Computed values

Calculations on a free-standing 0.65 nm diameter [110] nanowire of TaP (I41md) (10 atoms per repeat, as Ta5P5) with r²SCAN (remark: not checked against measurements; partly reconstructed from the ideal cut) yield an energy per atom relative to the bulk crystal at 0 K of 0.992 eV per atom and a (E − E_bulk)/A at 0 K (A the nominal surface area) of 1.65 J m-2. With r²SCAN, we obtain for a free-standing 0.61 nm diameter [10-10] nanowire of Ru (P63/mmc) (10 atoms per repeat) (remark: not checked against measurements; magnetic here, unlike the bulk, perhaps spuriously) an energy per atom relative to the bulk crystal at 0 K of 1.866 eV per atom and a (E − E_bulk)/A at 0 K (A the nominal surface area) of 3.34 J m-2. Calculations on a freestanding [100]-oriented nanowire, 0.93 nm in diameter, of RuSi (Pm-3m, no. 221) (16-atom Ru8Si8 repeat unit) with r²SCAN (remark: not checked against measurements; magnetic here, unlike the bulk, perhaps spuriously) yield an energy per atom relative to the bulk crystal at 0 K of 0.747 eV per atom and a (E − E_bulk)/A at 0 K (A the nominal surface area) of 2.25 J m-2. Calculations on a free-standing 0.44 nm thick (100) film of CoSi2 (Fm-3m) (3 atomic layers, both faces Si-terminated) with r²SCAN (remark: not checked against measurements) yield an energy per atom relative to the bulk crystal at 0 K (excess atoms referenced to diamond-structure Si) of 0.717 eV per atom and a surface energy per nominal area at 0 K (excess atoms referenced to diamond-cubic Si) of 2.03 J m-2. With r²SCAN, we obtain for an unsupported (0001) film with a thickness of 2.16 nm, made of TaN (P-6m2, no. 187) (atomic layers: 15, termination: Ta on both faces) (remark: not checked against measurements; magnetic here, unlike the bulk, perhaps spuriously) an E − E_bulk per atom (0 K, μ of excess atoms set to that of metallic Ta) of 0.208 eV per atom and an E_excess/A_nominal at 0 K (surplus atoms vs. metallic Ta) of 3.34 J m-2. Calculations on a free-standing 1.52 nm diameter [110] nanowire of RhAl (Pm-3m) (58 atoms per repeat, as Al29Rh29) with r²SCAN (remark: not checked against measurements; magnetic here, unlike the bulk, perhaps spuriously) yield an energy per atom relative to the bulk crystal at 0 K of 0.545 eV per atom and a (E − E_bulk)/A at 0 K (A the nominal surface area) of 2.52 J m-2. Calculations on a free-standing 0.73 nm thick (111) film of CoAl (Pm-3m) (9 atomic layers, both faces Al-terminated) with r2SCAN on rescaled PBEsol geometries (remark: not checked against measurements) yield an E − E_bulk per atom (0 K, μ of excess atoms set to that of metallic Al) of 0.399 eV per atom and an E_excess/A_nominal at 0 K (surplus atoms vs. metallic Al) of 2.09 J m-2. With RPBE on rescaled r2SCAN geometries, we obtain for a free-standing 2.96 nm thick (110) film of IrAl (Pm-3m) (14 atomic layers) (remark: not checked against measurements) an energy per atom relative to the bulk crystal at 0 K of 0.093 eV per atom and a (E − E_bulk)/A at 0 K (A the nominal surface area) of 1.60 J m-2. Calculations on a free-standing 1.91 nm diameter [001] nanowire of CuAl2 (I4/mcm) (96 atoms per repeat, as Al64Cu32) with PBEsol on rescaled r2SCAN geometries (remark: not checked against measurements) yield an energy per atom relative to the bulk crystal at 0 K of 0.282 eV per atom and a (E − E_bulk)/A at 0 K (A the nominal surface area) of 1.50 J m-2. Calculations on an unsupported (010) film with a thickness of 1.34 nm, made of NiSi (Pnma, no. 62) (8-atomic-layer-thick film) with r²SCAN (remark: not checked against measurements) yield an energy per atom relative to the bulk crystal at 0 K of 0.224 eV per atom and a (E − E_bulk)/A at 0 K (A the nominal surface area) of 2.02 J m-2. With RPBE on rescaled r2SCAN geometries, we obtain for an unsupported (111) film with a thickness of 0.94 nm, made of Al3Sc (Pm-3m, no. 221) (4-atomic-layer-thick film) (remark: not checked against measurements) an energy per atom relative to the bulk crystal at 0 K of 0.262 eV per atom and a (E − E_bulk)/A at 0 K (A the nominal surface area) of 1.13 J m-2. With PBEsol on rescaled r2SCAN geometries, we obtain for a free-standing 0.76 nm thick (100) film of Rh (Fm-3m) (4 atomic layers) (remark: not checked against measurements) an energy per atom relative to the bulk crystal at 0 K of 0.642 eV per atom and a (E − E_bulk)/A at 0 K (A the nominal surface area) of 2.88 J m-2. With r²SCAN, we obtain for a free-standing 0.67 nm thick (111) film of Ta (Im-3m) (7 atomic layers) (remark: not checked against measurements; magnetic here, unlike the bulk, perhaps spuriously) an energy per atom relative to the bulk crystal at 0 K of 1.003 eV per atom and a (E − E_bulk)/A at 0 K (A the nominal surface area) of 2.97 J m-2. With RPBE on rescaled PBEsol geometries, we obtain for a free-standing 0.73 nm diameter [111] nanowire of Pt (Fm-3m) (19 atoms per repeat) (remark: not checked against measurements) an energy per atom relative to the bulk crystal at 0 K of 0.869 eV per atom and a (E − E_bulk)/A at 0 K (A the nominal surface area) of 1.63 J m-2. With PBEsol on rescaled r2SCAN geometries, we obtain for a free-standing 1.15 nm diameter [110] nanowire of Cu (Fm-3m) (23 atoms per repeat) (remark: not checked against measurements) an energy per atom relative to the bulk crystal at 0 K of 0.451 eV per atom and a (E − E_bulk)/A at 0 K (A the nominal surface area) of 1.83 J m-2. With r²SCAN, we obtain for an unsupported (100) film with a thickness of 0.41 nm, made of Ag (Fm-3m, no. 225) (2-atomic-layer-thick film) (remark: not checked against measurements) an energy per atom relative to the bulk crystal at 0 K of 0.544 eV per atom and a (E − E_bulk)/A at 0 K (A the nominal surface area) of 1.03 J m-2. With r2SCAN on rescaled PBEsol geometries, we obtain for an unsupported (0001) film with a thickness of 1.19 nm, made of Co (P63/mmc, no. 194) (6-atomic-layer-thick film) (remark: not checked against measurements) an energy per atom relative to the bulk crystal at 0 K of 0.239 eV per atom and a (E − E_bulk)/A at 0 K (A the nominal surface area) of 2.17 J m-2. With PBEsol on rescaled r2SCAN geometries, we obtain for a freestanding [001]-oriented nanowire, 0.48 nm in diameter, of TiSi (Pnma, no. 62) (6-atom Ti3Si3 repeat unit) (remark: not checked against measurements; partly reconstructed from the ideal cut) an energy per atom relative to the bulk crystal at 0 K of 1.700 eV per atom and a (E − E_bulk)/A at 0 K (A the nominal surface area) of 2.22 J m-2. Calculations on an unsupported (100) film with a thickness of 1.94 nm, made of RuAl (Pm-3m, no. 221) (atomic layers: 13, termination: Al on both faces) with r²SCAN (remark: not checked against measurements) yield an E − E_bulk per atom (0 K, μ of excess atoms set to that of metallic Al) of 0.056 eV per atom and an E_excess/A_nominal at 0 K (surplus atoms vs. metallic Al) of 0.65 J m-2. With RPBE on rescaled r2SCAN geometries, we obtain for an unsupported (110) film with a thickness of 1.2 nm, made of TiN (Fm-3m, no. 225) (8-atomic-layer-thick film) (remark: not checked against measurements) an energy per atom relative to the bulk crystal at 0 K of 0.240 eV per atom and a (E − E_bulk)/A at 0 K (A the nominal surface area) of 2.38 J m-2. With RPBE on rescaled r2SCAN geometries, we obtain for a freestanding [111]-oriented nanowire, 0.92 nm in diameter, of Ir (Fm-3m, no. 225) (31-atom repeat unit) (remark: not checked against measurements) an energy per atom relative to the bulk crystal at 0 K of 1.131 eV per atom and a (E − E_bulk)/A at 0 K (A the nominal surface area) of 2.86 J m-2. With PBEsol on rescaled r2SCAN geometries, we obtain for a freestanding [001]-oriented nanowire, 0.56 nm in diameter, of TiSi2 (Fddd, no. 70) (crystal axes a, b, c in increasing length, each repeating unit containing 15 atoms as Ti5Si10) (remark: not checked against measurements; partly reconstructed from the ideal cut) an energy per atom relative to the bulk crystal at 0 K of 1.203 eV per atom and a (E − E_bulk)/A at 0 K (A the nominal surface area) of 1.95 J m-2. With PBEsol on rescaled r2SCAN geometries, we obtain for an unsupported (001) film with a thickness of 1.17 nm, made of MoSi2 (I4/mmm, no. 139) (slab of 9 atomic layers cleaved to leave Si 1.29 Å above the underlying Mo plane on each face) (remark: not checked against measurements) an energy per atom relative to the bulk crystal at 0 K of 0.373 eV per atom and a (E − E_bulk)/A at 0 K (A the nominal surface area) of 2.63 J m-2. Calculations on a freestanding [110]-oriented nanowire, 1.28 nm in diameter, of Al (Fm-3m, no. 225) (23-atom repeat unit) with r²SCAN (remark: not checked against measurements) yield an energy per atom relative to the bulk crystal at 0 K of 0.338 eV per atom and a (E − E_bulk)/A at 0 K (A the nominal surface area) of 1.10 J m-2.